Calculated properties

a learned potential, on slabs that it relaxed and DFT didn't predicts that monoclinic BiAsO₄ in #14 has a ⟨γ⟩_Wulff (MLIP-relaxed slabs, not DFT-relaxed) of 0.60 J/m², an area fraction of the dominant facet family in the Wulff shape (MLIP-relaxed slabs, no DFT relaxation) of 24 %, a flatness of the Wulff polyhedron based on surface slabs relaxed only with a machine-learned force field of 1.37, an elongation of the Wulff polyhedron based on surface slabs relaxed by a machine-learned force field instead of DFT of 1.11 and an equilibrium morphology sphericity (slabs optimised by ML potential, not by DFT) of 0.91.